First-principles data

HSE06 hybrid DFT predicts that Mg_Zn^{0} (site 1 of 2) in Mg3Zn4O7 in No. 12 (42-atom cell, μ_i = μ_i(pure element)) (remark: doubtful: it includes the strain energy of another functional's geometry) has a defect formation enthalpy ΔH_f of -2.80 eV.
AM05+SOC predicts that Ce6CoSn2 in No. 189 (remark: doubtful) has a maximum site-projected spin moment of 0.110 μ_B.
DFT (PBEsol) gives Hg_Ga (site 1 of 5) in InGa5P2As4 in No. 25 (sublattice concentration 1/10) a substitution energy E_sub of 1.51 eV.
HSE06 hybrid DFT gives V_Te^{0} (site 4 of 4) in HgZn3Te4 in No. 6 (32 atoms per supercell) a calculated widest band gap in the vicinity of the Fermi level of 1.761 eV and a calculated E_LUMO − E_HOMO of 1.761 eV.
HSE06 hybrid DFT predicts that V_Ti^{0} in Ti2TaMo2 in No. 166 (35 atoms per supercell) has a near-Fermi-level density of states (DOS, window half-width ≈ 0.4 eV) of 0.775 states/eV per atom.
HSE06 hybrid DFT gives the (10-10) surface plane of ZrCoZn in No. 189 (11.7 Å thick) a work function Φ of 3.52 eV.
PBEsol+SOC gives Co substituting for Nb in Sr2AlNbO6 in Fm-3m (1 in 4) a total magnetic moment per cell of 1.993 μ_B, a maximum site-projected spin moment of 1.205 μ_B and a largest orbital moment magnitude on any atom of 0.244 μ_B.
DFT (PBEsol) gives Hf_Zr (site 2 of 2) in Zr4AuC2As in No. 187 (sublattice concentration 1/16) a near-Fermi-level density of states (DOS, window half-width ≈ 0.4 eV) of 0.538 states/eV per atom.
DFT (PBEsol) predicts that ScTaCo2Bi2 in No. 31 (remark: without LO-TO splitting) has a maximum zone-center phonon frequency (no LO-TO splitting) of 269 cm⁻¹.
HSE06 hybrid DFT gives the (11-20) surface plane of CuCoS2 in No. 166 (8.3 Å thick) a calculated minimum vertical band gap of 1.470 eV.
DFT-LDA predicts that P_Bi^{0} in Ti2PBi in No. 194 (32 atoms per supercell) has a near-Fermi-level density of states (DOS, window half-width ≈ 0.4 eV) of 0.591 states/eV per atom.
HSE06 hybrid DFT predicts that the (101) surface plane of Hf4NiSn in No. 124 (6.3 Å thick) has a near-Fermi-level density of states (DOS, window half-width ≈ 0.2 eV) of 0.654 states/eV per atom.
HSE06 hybrid DFT predicts that Nb_Hf^{0} (next to 2 C and 4 N) in Hf2Nb2CN3 in No. 123 (32-atom cell, μ_i = μ_i(pure element)) (remark: doubtful: it includes the strain energy of another functional's geometry) has a defect formation enthalpy ΔH_f of 1.01 eV.
HSE12s gives a (110)-oriented film of ZrO2 (~7 Å thick, outermost O replaced by Se) an ionization energy of 4.86 eV.
BLYP gives the (0001) surface of In in P63/m (9.8 Å film) a near-Fermi-level density of states (DOS, window half-width ≈ 0.2 eV) of 0.592 states/eV per atom.
r2SCAN+rVV10 predicts that Sn2Te3 in C2/m has an a of 7.363 Å, a b-axis length of 4.223 Å, a unit-cell parameter c of 10.57 Å, a ρ_calc of 6.484 g cm⁻³, a mean NN distance of 2.989 Å and an average nearest-neighbor distance around Te (CN = 3) of 3.017 Å.
DFT-LDA gives La10Ge3As3 in No. 157 a near-Fermi-level density of states (DOS, window half-width ≈ 0.4 eV) of 0.955 states/eV per atom.
RS-DDH gives AuOCl in R-3 a calculated widest band gap in the vicinity of the Fermi level of 2.567 eV and a calculated E_LUMO − E_HOMO of 2.567 eV.
SevenNet-0 (machine-learned potential) gives Cu2SnTe2S in No. 9 a bulk modulus B_0 of 48 GPa.
DFT-LDA gives a 2D sheet of PtSSe in No. 164 (2 ML) a calculated minimum vertical band gap of 1.152 eV.
r2SCAN+rVV10 gives CaLaNi4Ge2 in No. 187 (remark: doubtful: it includes the strain energy of another functional's geometry) an E_form of -0.50 eV atom⁻¹.
HSEsol gives the (001) surface of CsI2Br in Pnma (14.5 Å film) a calculated E_gap of 2.88 eV.
r2SCAN meta-GGA gives CaRhZn in No. 62 an average volume per atom of 19.0 Å³ per atom.
DFT (PBEsol) predicts that Ga substituting for Al (next to 3 P and 1 Sb) in In3AlP2Sb2 in P1 (1 in 4) has a calculated E_LUMO − E_HOMO of 0.000 eV.